Simulation summary

We ran scalar-relativistic r²SCAN on an isolated neutral Os–Hg atom pair (head-on approach along the lowest potential curve found, at the stated c.m. energy) (remark: not checked against measurements) and found that its closest-approach distance at 300 eV is 1.027 Å, its closest-approach distance at 1000 eV is 0.785 Å and its closest-approach distance at 3000 eV is 0.592 Å.